First-principles data

Calculations on Si (Fd-3m) with Ge on 3.12% of the Si sites (1.5×10²¹ cm⁻³) (periodic array of neutral dopants, at the undoped r2SCAN lattice, no spin-orbit coupling) with r²SCAN (remark: not checked against measurements) yield a number of free carriers per dopant in the host's bands of 0.00.